Task: estimate the PBEsol result for Fe2Co2Ni in R3m.
Answer: spin polarization around the Fermi energy -38.57 % and max. atomic spin moment m_s 2.409 μB